DFT results

According to PET-OMat-S (machine-learned potential), a sheet of NbTeSe has a mean 2D Young's modulus of 59.71 N/m.
At the PBE level, a sheet of Si shows a mean 2D Young's modulus of 70.05 N/m.
According to PBE, a sheet of CdSnCl6 has a mean 2D Young's modulus of 14.19 N/m.
At the PBE level, a sheet of InTe shows a mean 2D Young's modulus of 19.95 N/m.